{"compound": "Hf2Pt3Pd", "space_group": "P4mm", "system": "(110) surface, 9.7 Å film", "method": "HSE12s", "calculated electronic band gap [eV]": 0.0}
{"compound": "pseudobrookite-type TiSc2O5", "system": "(001) facet, 10.0-Å-thick slab", "method": "DFT (LDA)", "calculated electronic band gap [eV]": 3.4}
{"compound": "CoIrMnGe", "space_group": "F-43m, No. 216", "system": "Sn at the Ge position (Sn_Ge), 12.5% Sn doping", "method": "DFT-PBEsol", "near-Fermi-level density of states (DOS, window half-width ≈ 0.4 eV) [states/eV per atom]": 0.399, "net magnetic moment of the simulation cell (spin only) [μB]": 40, "largest local magnetic moment (spin contribution) [μB]": 3.342}
{"compound": "ZrS", "space_group": "P4/nmm", "system": "O substituting for S, 1 in 16", "method": "DFT-PBEsol", "substitution energy [eV]": -0.9}
{"compound": "VTi2Si2Ge", "space_group": "Cmmm, No. 65", "system": "(100) facet, 10.6-Å-thick slab", "method": "optPBE-vdW", "remark": "doubtful: it includes the strain energy of another functional's geometry", "surface energy per unit area [J m⁻²]": 1.5}
{"compound": "Al3Co2", "space_group": "I4/mmm, No. 139", "system": "(101) facet, 8.6-Å-thick slab", "method": "DFT-PBEsol", "work function [eV]": 4.3}
{"compound": "YCoSi", "space_group": "P4/nmm", "method": "DFT-HSE06", "near-Fermi-level density of states (DOS, window half-width ≈ 0.4 eV) [states/eV per atom]": 0.389}
{"compound": "SrRh6As4", "space_group": "P-6m2", "system": "Sn substituting for As (9-fold site), 1 in 12", "method": "rev-vdW-DF2", "near-Fermi-level density of states (DOS, window half-width ≈ 0.4 eV) [states/eV per atom]": 0.507}
{"compound": "GaIr7", "space_group": "Fm-3m, No. 225", "system": "Hg at the Ga position (Hg_Ga), 1 in every 4 substituted", "method": "DFT-PBEsol", "remark": "doubtful", "near-Fermi-level density of states (DOS, window half-width ≈ 0.4 eV) [states/eV per atom]": 0.835}
{"compound": "TiAgIn", "space_group": "C2/m", "system": "(100) surface, 21.4 Å film", "method": "DFT-r2SCAN", "mean nearest-neighbour distance [Å]": 2.851, "film thickness measured between the outermost atomic centers [Å]": 19.56, "minimum interatomic distance [Å]": 2.785}
{"compound": "Cd8S5Te3", "space_group": "Cm, No. 8", "system": "neutral S vacancy (V_S) (site 4 of 5), 32 atoms per supercell, pure elements as reference", "method": "DFT-r2SCAN", "energy of formation [eV]": 3.0}
{"compound": "Al2CuAg2", "space_group": "R-3m, No. 166", "method": "DFT-r2SCAN", "near-Fermi-level density of states (DOS, window half-width ≈ 0.2 eV) [states/eV per atom]": 0.279}
{"compound": "SnGeO4", "space_group": "Cmmm, No. 65", "system": "B at the Ge position (B_Ge), 1 in every 8 substituted", "method": "DFT-r2SCAN", "a-axis length [Å]": 6.266, "b lattice parameter [Å]": 6.511, "c-axis length [Å]": 3.105, "mean dopant-site bond length (CN = 6) [Å]": 1.933, "lattice volume change on a per-atom basis [%]": -1.052}
{"compound": "AlNaCs2F6", "space_group": "Fm-3m, No. 225", "system": "neutral F vacancy (V_F), 40-atom supercell", "method": "DFT-PBEsol", "net magnetic moment of the simulation cell (spin only) [μB]": 1, "largest local magnetic moment (spin contribution) [μB]": 0.055}
{"compound": "Ga5AlN3Sb3", "space_group": "Cm", "system": "neutral Al-on-Sb antisite (site 2 of 2), 36-atom cell", "method": "BEEF-vdW", "calculated energy gap between occupied and unoccupied states [eV]": 0.000}
{"compound": "Zn2Pd3Ti", "space_group": "P4/mmm, No. 123", "method": "DFT-r2SCAN", "near-Fermi-level density of states (DOS, window half-width ≈ 0.4 eV) [states/eV per atom]": 0.429, "spin polarization P close to the Fermi level [%]": 18.63, "largest local magnetic moment (spin contribution) [μB]": 0.673}
{"compound": "Ga2Al4Zn2Fe", "space_group": "Amm2, No. 38", "method": "MS-B86bl", "near-Fermi-level density of states (DOS, window half-width ≈ 0.4 eV) [states/eV per atom]": 0.409}
{"compound": "Ga2In2MgBa", "space_group": "P-3m1, No. 164", "method": "MACE-MPA-0 (machine-learned potential)", "mean atomic volume [A^3/atom]": 27}
{"compound": "Co2RhLa6", "space_group": "P-31m, No. 162", "system": "(11-20) facet, 3.5-Å-thick slab", "method": "HISS", "remark": "doubtful: it includes the strain energy of another functional's geometry", "surface energy per unit area [J m⁻²]": 0.9}
{"compound": "SnAu2In2", "space_group": "P21/m, No. 11", "system": "(010) facet, 9.4-Å-thick slab", "method": "BEEF-vdW", "work function [eV]": 4.5}
{"compound": "CuSc3", "space_group": "Immm, No. 71", "system": "(010) facet, 7.1-Å-thick slab", "method": "HISS", "work function [eV]": 3.5}
{"compound": "Al5Co4Ru", "space_group": "Cmmm, No. 65", "method": "DFT-r2SCAN", "near-Fermi-level density of states (DOS, window half-width ≈ 0.4 eV) [states/eV per atom]": 0.308}
{"compound": "Pd4La2Ge3As", "space_group": "P4mm, No. 99", "system": "neutral Ge vacancy (V_Ge) (site 3 of 3), 30 atoms per supercell, pure elements as reference", "method": "BEEF-vdW", "remark": "doubtful: it includes the strain energy of another functional's geometry", "energy of formation [eV]": 1.5}
{"compound": "AlWBa2O6", "space_group": "Fm-3m, No. 225", "system": "Ga at the Al position (Ga_Al), 1 in every 4 substituted", "method": "DFT-PBEsol", "substitution energy [eV]": 3.0}